DFT results

CrTa2Se4 [C2/m]; PBEsol; mean bond length between the Cr site and its 6 nearest neighbours: 2.563 Å